Calculated properties

formula	symmetry	case	functional	remark	result
antifluorite PtK2Cl6	Fm-3m	point defect V(Cl), in equilibrium with the phases into which the crystal would decompose	r²SCAN+rVV10 with HSE06 band edges	-	formation energy with Fermi level at valence band top (charge +1) -0.33 eV; formation energy with Fermi level at valence band top (charge 0) 0.82 eV; formation energy with Fermi level at valence band top (charge -1) 3.66 eV
K3NaTh2O6 (potassium sodium thorium oxide)	C2/c	point defect Nb(Th), site 4e at 0 0.25 0.25	DFT-HSE06	-	transition level above valence band (+1/0) 4.02 eV; transition level below conduction band (+1/0) 1.24 eV; transition level above valence band (0/-1) 4.77 eV; transition level below conduction band (0/-1) 0.50 eV
Sr-Pd-Au compound SrPdAu4	P-6m2	(10-11)-oriented surface, Pd termination above SrAu2	DFT-r2SCAN	-	work function 3.86 eV
rock-salt BaS	Fm-3m	point defect V(Ba), in the growth that favours it most	r²SCAN+rVV10 with HSE06 band edges	further charges may be stable	formation energy with Fermi level in mid gap 1.79 eV